Pt15SiB16 (Cm)
functional: r2SCAN meta-GGA
cell volume per atom: 11.6 Å3/atom

orthorhombic HfMoAl (Cmcm)
functional: r2SCAN meta-GGA
cell volume per atom: 17.6 Å3/atom